DFT results

| formula | system | method | remark | result |
|---|---|---|---|---|
| w-Al0.667Y0.333N with a 180° domain wall on (11-20) | a-plane (armchair) inversion domain boundary, one random occupation of 240 lattice sites | LDA on r2SCAN+rVV10 geometries | not checked against measurements | wall energy 203 mJ/m²; mean barrier for the wall to move one step, held flat 163 mJ/m² |
| w-Al0.954Sc0.046N with a 180° domain wall on (10-10) | zigzag inversion domain wall IDB*, one random distribution of the alloying elements, 216 sites in the model | PBEsol on r2SCAN+rVV10 geometries | not checked against measurements | wall energy 227 mJ/m²; mean barrier for the wall to move one step, held flat 480 mJ/m² |
| w-SiC with a 180° domain wall on (11-20) | armchair-type inversion domain boundary, (0001) biaxial strain -4% | LDA on r2SCAN+rVV10 geometries | not checked against measurements | wall energy 685.7 mJ/m²; barrier for the whole wall to move one step 712.6 mJ/m² |
| w-Al0.250In0.750N with a 180° domain wall on (10-10) | zigzag inversion domain wall IDB*, one random distribution of the alloying elements, 216 sites in the model | r2SCAN+rVV10 | not checked against measurements | wall energy 252 mJ/m²; mean barrier for the wall to move one step, held flat 461 mJ/m² |
| w-Al0.167Sc0.417Ga0.417N with a 180° domain wall on (11-20) | a-plane (armchair) inversion domain boundary, one random occupation of 240 lattice sites | PBEsol on r2SCAN+rVV10 geometries | not checked against measurements | wall energy 192 mJ/m²; mean barrier for the wall to move one step, held flat 132 mJ/m² |
| 180° DW on (100) in o-Hf0.5Zr0.5O2 (Pca21) | with the tetragonal pattern kept and the polar layers shifted by half a cell, cations ordered in planes that alternate along c, at -1% biaxial strain across the polar axis | r2SCAN | not checked against measurements | wall energy 441.9 mJ/m²; barrier for the whole wall to move one step (with oxygen staying in its cation tetrahedron) 9.5 mJ/m²; change in polarization across the wall (with oxygen staying in its cation tetrahedron) 110.7 μC/cm² |
| 180° DW on (010) in o-Zr0.75Hf0.25O2 (Pca21) | with the tetragonal pattern kept and the polar layers in register, cations ordered with one Hf in each 12-atom cell | r2SCAN+rVV10 | not checked against measurements | wall energy 349.6 mJ/m²; barrier for the whole wall to move one step (with oxygen staying in its cation tetrahedron) 28.5 mJ/m²; field that removes the barrier for the whole wall to move at 0 K (with oxygen staying in its cation tetrahedron) 1.2 MV/cm; change in polarization across the wall (with oxygen staying in its cation tetrahedron) 107.8 μC/cm²; expansion across the wall 9 pm |
| the 180° domain wall on (21-30) in wurtzite BeO | an IDB* with a kink every 2½ cells, whose step moves those kinks, at +4% biaxial strain across the polar axis | HSE06 on r2SCAN+rVV10 geometries | not checked against measurements | wall energy 194.4 mJ/m²; barrier for the whole wall to move one step 162.5 mJ/m² |
| the 180° domain wall on (21-30) in wurtzite ZnO | an IDB* with a kink every 2½ cells, whose step moves those kinks, at -1% biaxial strain across the polar axis | HSE06 on r2SCAN+rVV10 geometries | not checked against measurements | wall energy 172.7 mJ/m²; barrier for the whole wall to move one step 98.4 mJ/m² |
| w-InN with a 180° domain wall on (31-40) | IDB*, kink density 1 per 3.5 cells, wall displacement via kink migration, ε_xx = ε_yy = +4% with z along the polar axis | PBEsol | not checked against measurements; one structure has almost no gap | wall energy 173.6 mJ/m²; barrier for the whole wall to move one step 58.7 mJ/m² |
| w-AlN with a 180° domain wall on (10-10) | zigzag 180° wall with IDB* atomic structure, -3% biaxial strain ⊥ P_s | LDA on r2SCAN+rVV10 geometries | not checked against measurements | wall energy 305.9 mJ/m²; barrier for the whole wall to move one step 725.4 mJ/m² |
| w-Al0.917Gd0.083N with a 180° domain wall on (10-10) | zigzag inversion domain wall IDB*, one random distribution of the alloying elements, 216 sites in the model | r2SCAN+rVV10 | not checked against measurements | wall energy 189 mJ/m²; mean barrier for the wall to move one step, held flat 540 mJ/m² |
| 180° DW on (010) in o-HfO2 (Pca21) | tetragonal displacement pattern conserved, zero shift between polar layers, (ε_a, ε_b) = (0%, -3%) perpendicular to P | r2SCAN | not checked against measurements | wall energy 478.8 mJ/m²; barrier for the whole wall to move one step (with oxygen staying in its cation tetrahedron) 108.2 mJ/m²; change in polarization across the wall (with oxygen staying in its cation tetrahedron) 114.9 μC/cm² |
| 180° DW on (100) in o-ZrO2 (Pca21) | at +2% equibiaxial strain across the polar axis, tetragonal pattern retained and polar layers in register | r2SCAN+rVV10 | not checked against measurements | wall energy 166.1 mJ/m²; barrier for the whole wall to move one step (with oxygen staying in its cation tetrahedron) 74.2 mJ/m²; change in polarization across the wall (with oxygen staying in its cation tetrahedron) 91.0 μC/cm²; expansion across the wall 6 pm |
| w-BN with a 180° domain wall on (21-30) | IDB*, kink density 1 per 2.5 cells, wall displacement via kink migration, ε_xx = ε_yy = +2% with z along the polar axis | r2SCAN+rVV10 | not checked against measurements | wall energy 858.5 mJ/m²; barrier for the whole wall to move one step 614.4 mJ/m²; field that removes the barrier for the whole wall to move at 0 K 68 MV/cm; change in polarization across the wall 414.2 μC/cm² |
| w-Al0.926Mg0.037Hf0.037N with a 180° domain wall on (10-10) | zigzag inversion domain wall IDB*, one random distribution of the alloying elements, 216 sites in the model | PBEsol on r2SCAN+rVV10 geometries | not checked against measurements | wall energy 226 mJ/m²; mean barrier for the wall to move one step, held flat 442 mJ/m² |